According to r2SCAN with semicore states, an O atom (bonded to 1 Ga and 2 Zn at 1.82 to 2.07 Å) in low-density a-InGaZnO<sub>4</sub> model with ρ = 5.24 g·cm⁻³ (pristine, quenched model 6) (remark: such values missed their lab check; a learned potential made the glass) has a ¹⁷O NMR quadrupolar coupling parameter C_Q of 4.57 MHz.